Simulation summary

- KAu(CN)2 [R-3]: r2SCAN meta-GGA mass per unit volume 3.58 g cm⁻³, energy relative to the most stable decomposition products 114 meV/atom, cohesive energy per atom 4.98 eV per atom; vs measured: density 3.45 g/cm³ (298 K)
- lithium iron arsenide [P4/nmm]: DFT (PBE) mass per unit volume 5.17 g cm⁻³, energy relative to the most stable decomposition products -47 meV/atom, cohesive energy per atom 3.63 eV per atom, total density of states (TDOS) at EF 0.25 per eV per atom
- O8 Rb3 Se2 [C2/m]: r2SCAN meta-GGA mass per unit volume 3.84 g cm⁻³, energy relative to the most stable decomposition products 76 meV/atom, cohesive energy per atom 3.58 eV per atom
- scheelite-type SrZnF4: r²SCAN+rVV10 mass per unit volume 4.49 g cm⁻³, energy relative to the most stable decomposition products 22 meV/atom, cohesive energy per atom 4.63 eV per atom
- Pt1 Si4 Zr4 [C2/m]: r2SCAN meta-GGA mass per unit volume 7.12 g cm⁻³, energy relative to the most stable decomposition products 31 meV/atom, cohesive energy per atom 6.27 eV per atom, total density of states (TDOS) at EF 0.36 per eV per atom
- Nb1 Os1 Ta1 [Cmmm]: r2SCAN meta-GGA mass per unit volume 15.56 g cm⁻³, cohesive energy per atom 7.79 eV per atom
- CuBe3S4 [P-4m2]: r²SCANh mass per unit volume 3.02 g cm⁻³
- K1 O6 Pa1 U1 [P4/nmm]: r²SCAN+U mass per unit volume 6.52 g cm⁻³, energy relative to the most stable decomposition products 49 meV/atom